Calculated properties

RPBE run on Co substituting for Si at the (011) twin boundary in C54 TiSi2, one solute atom per 1.13 nm², with a the shortest axis and c the longest (remark: not checked against measurements) finished: segregation energy from a substitutional site in bulk TiSi2 (negative if bound) (most stable site) = -0.55 eV
LAK on r²SCAN geometries run on amorphous InGaZnO4 (cooled at 270 K/ps), O atom (bonded to 1 In, 1 Ga and 1 Zn; 2.70 Å from the defect) at interstitial H (charge -1; as H on metal; nearest metals Zn at 1.7 Å, In at 1.8 Å, Zn at 2.9 Å, Ga at 3.2 Å and In at 3.4 Å) (remark: such values missed their lab check; a learned potential made the glass; usually not the lowest form at this charge; includes a lasting rearrangement of the glass) finished: quadrupole coupling C_Q of ¹⁷O = 5.56 MHz